DFT results

| compound | symmetry | theory | result |
|---|---|---|---|
| La5Si2Sb | I4/mcm | r²SCAN | EFG Vzz (Si) 3.61 ×10²¹ V/m²; (Vxx − Vyy)/Vzz at the Si site 0.31; EFG Vzz (Sb) 4.97 ×10²¹ V/m²; (Vxx − Vyy)/Vzz at the Sb site 0.00; modulus of the antimony nuclear quadrupole coupling e²Qq/h 65.2 MHz; highest NQR transition frequency for Sb 19.6 MHz |
| C10H14N2O6S2 | P21/c | r2SCAN+rVV10 | EFG Vzz (N) -0.26 ×10²¹ V/m²; (Vxx − Vyy)/Vzz at the N site 0.81; modulus of the nitrogen nuclear quadrupole coupling e²Qq/h 0.126 MHz; highest NQR transition frequency for N 0.120 MHz; EFG Vzz (S) -1.06 ×10²¹ V/m²; (Vxx − Vyy)/Vzz at the S site 0.71 |
| Y2Co3Si | P6_3/mmc | r²SCAN | EFG Vzz (Si) 1.44 ×10²¹ V/m²; (Vxx − Vyy)/Vzz at the Si site 0.00 |
| PbFe2PaO8 | I-4m2 | r2SCAN+U | EFG Vzz (Pb) 30.1 ×10²¹ V/m²; (Vxx − Vyy)/Vzz at the Pb site 0.00 |